1. single Sc dopant replacing a host atom 4.6 Å under the Pt(111) surface: rev-vdW-DF2 height h of Sc above the top atoms of the bare surface -4.54 Å, deviation of the scandium atom from the regular lattice position 0.04 Å, Sc–Pt NN distance 2.76 Å, partial charge on Sc from Bader analysis 1.57 e, maximum host-atom displacement 0.06 Å
2. bare GaAs (110) substrate, F atom (bonded to B; F-B 1.34 Å) of intact adsorbed BF3, at a coverage of 0.74/nm²: HSE06 ΔSCF on r²SCAN+rVV10 geometries (remark: its lab check passed, but had no case like this) binding energy E_b of the fluorine 1s level with respect to the vacuum level of the surface without adsorbates (calibrated to one measured line) 690.90 eV
3. gas-phase dissociative electron attachment e⁻ + AsCl2(OtBu) → AsCl(OtBu) + Cl⁻: CCSD(T)//ωB97X-D3(BJ) (remark: not checked against measurements) thermodynamic threshold (T = 0 K) -0.23 eV
4. α-quartz SiO2(0001) hydroxylated with 9.7 geminal silanols per nm², one impact of a neutral 25 eV Ar atom, incident along the normal, aimed at a point 0.1 Å from the highest Si atom, on a line that passes 1.36 Å from O at the top and 1.42 Å from O 0.2 Å below the top, slab at 0 K, depths below the host's highest atom, negative above it: r²SCAN molecular dynamics (remark: one trajectory, not a mean) distance from the projectile to the nearest atom at 60.6 fs 2.36 Å, distance from the projectile to the nearest atom at 84.6 fs 2.60 Å, distance from the projectile to the nearest atom at 108.6 fs 2.60 Å, distance from the projectile to the nearest atom at 132.6 fs 2.86 Å, distance from the projectile to the nearest atom at 156.2 fs 3.33 Å
5. C2/m β-Ga2O3 with 1.67% Ti substitution on the Ga sublattice (6.3×10²⁰ dopants/cm³), r2SCAN cell dimensions of the dopant-free crystal, periodic neutral dopants on 6-coordinate sites with O ligands, spin-orbit effects excluded: LAK on r²SCAN geometries (remark: not checked against measurements; dopant states pin the Fermi level, so the carrier count is an estimate) Fermi energy referenced to the CBM (RBA, dopant-free host, same electron density) 0.164 eV, g(E_F) of the undoped host in the rigid-band model at equal electron concentration 4.2e+20 per eV per cm³
6. deposition of solid W from gaseous W(CO)6 and H2O2 by W(CO)6 + 3 H2O2 → W + 6 CO2 + 3 H2, with all other species gaseous: rev-vdW-DF2 (remark: this method missed its lab check, putting depositions too far uphill) ΔE_rxn (electronic) -9.97 eV, reaction Gibbs energy at 200 °C with all gaseous species at partial pressures of 1 bar -13.04 eV, reaction Gibbs energy at 300 °C with all gaseous species at partial pressures of 1 bar -13.57 eV, reaction Gibbs energy at 400 °C with all gaseous species at partial pressures of 1 bar -14.10 eV
7. reaction HI* → H* + I* on Al/Sc-terminated Al3Sc(111) precovered with 6.0 I per nm², supercell area of 1.16 nm²: rev-vdW-DF2 (remark: this method missed its lab check on clean surfaces' barriers) E_TS − E_IS, with the adsorbed reactant as initial state 0.17 eV, reverse reaction barrier with respect to separately adsorbed products 1.40 eV, E_a,app (from the gas-phase reactant) -0.08 eV
8. Si(100)-(2×1), with one Br on each dimer atom, one impact of a neutral 25 eV Ne atom, incident along the normal, aimed at a point 0.1 Å from the highest Si atom, on a line that passes 0.77 Å from Br 2.1 Å above the top and 0.10 Å from Si at the top, slab at 0 K: r2SCAN meta-GGA (remark: not checked against measurements; one trajectory, not a mean) total-energy difference, final state (relaxed slab, departed species at rest) minus initial state (undisturbed slab, free projectile) 3.11 eV
9. O vacancy in amorphous In–Ga–Zn–O with a cation ratio In:Ga:Zn of 5:1:6, 162-atom cell, configuration 2: HSE06 (relaxed in HSE06) + transition-state theory with r²SCAN prefactors (remark: a learned potential made the glass; not checked against measurements; corrected for the glass's own relaxation) log10 D (cm²/s) at 200 °C, E_F at the CBM, with trapping in charge state 0 -15.8, log10 D (cm²/s) at 300 °C, E_F at the CBM, with trapping in charge state 0 -13.1
10. amorphous Al2O3 on amorphous In3GaZn2O8, O atom (bonded to 2 Al at 1.77 to 1.87 Å and 1 In at 2.16 Å; 2.4 Å from the defect's centre; 0.6 Å into the amorphous Al2O3 from the interface) at an O vacancy (charge 0; 0.4 Å into the amorphous Al2O3 from the interface) in a stack: PBEsol ΔSCF on HSE06 geometries (remark: atoms' shifts narrowly missed their lab check; one small model of the interface) O 1s binding energy shift with respect to the same atom without the defect -0.07 eV, O 1s initial-state shift referenced to the same atom without the defect 0.02 eV, screening part of the defect-induced O 1s core-level shift (same atom, with vs. without the defect) -0.09 eV
11. Pca2₁ Hf0.75Zr0.25O2 with 12.5% Gd on cation sites, compensated by vacancies on 3.12% of O sites, cell and ions relaxed to zero stress, single Hf21Zr7Gd4O62 SQS cell: r²SCAN+rVV10 effective coordination number of oxygen 3.3, mean bond length at O sites 2.142 Å
12. α-quartz GeO2 (P3_121), migration of the C_O–V_O pair, path: the lowest for long-range travel, charge 0: DFT (PBEsol) (remark: not checked against measurements) migration barrier E_m 2.07 eV
13. slab of GaN with SiO2-covered polar faces, Ga dangling bond (backed by three N) with added F (charge 0; at the interface at the Ga face (0001) of GaN; nearest its centre are F at 0.9 Å, Ga at 0.9 Å and N at 2.2 Å) in a stack: PBEsol on HSE06 geometries (remark: atoms' shifts narrowly missed their lab check; one small model of the interface) initial-state Ga 2p BE with the defect minus that without it, for one atom 3.2 Å from the defect center 0.02 eV, defect-induced ΔE_B(O 1s) (initial state, one atom 3.3 Å from the defect center, lower of 2 distinct values there) -0.30 eV, defect-induced O 1s core-level binding energy shift (initial-state approximation, single atom at 3.3 Å from the defect centre, higher-valued of 2 groups there) -0.21 eV, defect-induced Ga 2p XPS binding energy shift in the initial-state approximation, averaged over 2 atoms located 3.3 Å from the center of the defect 0.06 eV, initial-state Si 2p BE with the defect minus that without it, for one atom 3.4 Å from the defect center -0.15 eV, initial-state O 1s BE with the defect minus that without it, for one atom 3.6 Å from the defect center -0.25 eV
14. molybdenum substituted for silicon at the (114)[1-10] symmetrical tilt grain boundary in C11b-structured WSi2, solute on the Si site 0.7 Å away from the interface plane, boundary area of 0.82 nm² per solute atom: r2SCAN meta-GGA (remark: not checked against measurements) E_seg vs. substitutional solute in bulk WSi2 (E_seg < 0: segregation favored) -2.53 eV
15. otherwise clean Ge(001)-2×1 with its in-plane lattice constant strained by +1.5%, reaction SiH2Cl* → SiH2* + Cl* (decomposition of an adsorbed fragment; the group's Cl moves to a surface Ge atom that is three or more bonds from its site, and its Si atom bonds to a surface Ge atom that is two bonds from its site) at the two atoms of one dimer (Ge-SiH2Cl and Ge-Cl), 2.64 nm² supercell: r²SCAN+rVV10 change in activation barrier due to zero-point energy -0.03 eV
16. substitutional Ga on an Si site near the amorphous SiO2/amorphous InGaZnO4 interface, 1.8 Å into the amorphous SiO2 from interface 2, at a site bonded to 4 O, Fermi level at the VBM of amorphous InGaZnO4, against α-Ga and Si: HISS (remark: one site in one model; not converged with the cell's size; a hybrid's energy for a metal is a doubtful reference; not checked against measurements) defect formation energy in charge state +1 3.89 eV, defect formation energy in charge state 0 5.33 eV, defect formation energy in charge state -1 6.61 eV
17. monoclinic WO3 (P2_1/c), interstitial arsenic atom (As_i): DD-RSH-CAM (remark: this charge state isn't settled) shortest As–O separation, defect charge +5 1.80 Å
18. free-standing (101) slab of tetragonal (P42/nmc) Hf0.5Zr0.5O2 with 6 cation layers, 3.6 x 3.6 x 5.2 Å reference cell for hkl, interleaved Hf and Zr planes, top and bottom surfaces each with 2 H2O adsorbed per 45 Å² cell: r²SCAN+rVV10 (remark: not checked against measurements) in-plane cation–anion polar displacement magnitude δ_∥ at the film center 0.025 Å, mid-film cation–anion polar displacement (out-of-plane magnitude) 0.001 Å
19. CH3CH(CH2)CH3 elimination from surface-bound Al(CH3CH(CH2)CH3)2(CH2CHCH2), giving adsorbed Al(CH3CH(CH2)CH3)(CH2CHCH2) and adsorbed CH3CH(CH2)CH3, on NiAl(100) with Al termination: rev-vdW-DF2 (remark: this method missed its lab check) E_TS − E_IS, with the adsorbed reactant as initial state 0.43 eV, E_a,app (from the gas-phase reactant) -2.62 eV
20. cubic Ga7AlAs8 (F-43m), hafnium-for-aluminum substitution (Hf_Al), atomically ordered alloy: HSE06 hybrid DFT (remark: spin-orbit coupling matters here, and is left out; less sure for a partly filled d or f shell; this method missed its lab check) charge-state transition level (0/+) referenced to the VBM 1.34 eV, charge-state transition level (0/+) under the CBM 0.14 eV
21. cubic SiC (F-43m), P_C substitutional defect at a 30° Shockley partial with C core, Burgers vector 1/6⟨112⟩, line along ⟨110⟩, glide plane (111), core structure: glide set, with its core atoms paired along the line, one defect per 12.3 Å of line: HSE06 on r²SCAN geometries (remark: not checked against measurements) most stable charge state at the dislocation core with the Fermi level at mid-gap 1 e, equilibrium charge state q in the bulk for E_F = E_VBM + E_g/2 1 e
22. gaseous CHF2CH2, name: 2,2-difluoroethyl radical: binary-encounter-Bethe (BEB) theory on G0W0 levels//ωB97X-D3(BJ) (remark: not checked against measurements) electron energy at which the ionization cross section peaks 98 eV
23. Ga_1 on Pd(100): transition-state theory on r²SCAN+rVV10 with PBEsol's prefactor (remark: this method missed its lab check on barriers; the slab's magnetism may be an artefact) Γ_hop per path in the easiest direction at 25 °C 0.00084 s⁻¹, Γ_hop per path in the easiest direction at 100 °C 1.3 s⁻¹, Γ_hop per path in the easiest direction at 250 °C 5400 s⁻¹, Γ_hop per path in the easiest direction at 400 °C 560000 s⁻¹
24. HfO2(001) (monoclinic, clean surface), Si atom (in C3H10NSi; bonded to N and 3 C) of reacted SiMe3(NHSiMe3) (split into C3H10NSi (on Hf) and C3H9Si (on O)), at a coverage of 0.95/nm²: HSE06 ΔSCF on r²SCAN+rVV10 geometries (remark: its lab check passed, but had no case like this; the surface is metastable, as it has a lower form; other products may be lower) binding energy E_b of the silicon 2p3/2 level with respect to the vacuum level of the surface without adsorbates (calibrated to one measured line) 105.75 eV